DFT results

At the ωB97M-V/SMD//B3LYP-D4 with no outer waters level, [Co(OH)(H2O)5]²⁺(aq) (octahedral, singlet) shows a WBI of the Co–O(hydroxide) bond of 0.62, a WBI_min(Co–OH2) of 0.24 and a largest Wiberg index between cobalt and any aqua ligand of 0.34. According to ωB97M-V/SMD//B3LYP-D4 with no outer waters, aqueous [Co(OH)4]²⁻ (tetrahedral, quartet) has a WBI of the Co–O(hydroxide) bond of 0.28.